Computed values

| Crystal | Case | Method | Remark | Result |
|---|---|---|---|---|
| slab model of the orthorhombic Pca21 HfO2 (001) surface (free-standing, 12 cation layers) | polarization along the c axis, (1×2) surface cell, 1 O²⁻ added to the positive side and 1 removed from the negative side per 52 Å² | r²SCAN+rVV10 | not checked against measurements | average net cation charge from Bader analysis in cation layer 7, counted from the face with positive bound charge 2.66 e; average net cation charge from Bader analysis in cation layer 8, counted from the face with positive bound charge 2.66 e; average net cation charge from Bader analysis in cation layer 9, counted from the face with positive bound charge 2.66 e; average net cation charge from Bader analysis in cation layer 10, counted from the face with positive bound charge 2.66 e; average net cation charge from Bader analysis in cation layer 11, counted from the face with positive bound charge 2.65 e; average net cation charge from Bader analysis in cation layer 12, counted from the face with positive bound charge 2.56 e |
| slab model of the orthorhombic Pca21 ZrO2 (011) surface (free-standing, 8 cation layers) | polar axis ∥ c, double-sided HCl adsorption at 3 per 38 Å² per face | r²SCAN+rVV10 | not checked against measurements; it may have no barrier to the lower form; only metastable | average net cation charge from Bader analysis in cation layer 7, counted from the face with positive bound charge 2.70 e; average net cation charge from Bader analysis in cation layer 8, counted from the face with positive bound charge 2.63 e |
| slab model of the orthorhombic Pca21 Hf0.5Zr0.5O2 (011) surface (free-standing, 8 cation layers) | polar axis c, Hf and Zr in alternate planes, at -1.5% biaxial strain, bare, faces named by its polarization as cut | r²SCAN+rVV10 | not checked against measurements; the film left that phase as it relaxed, and what it became depends on the search | average net cation charge from Bader analysis in cation layer 7, counted from the face with positive bound charge 2.64 e; average net cation charge from Bader analysis in cation layer 8, counted from the face with positive bound charge 2.61 e |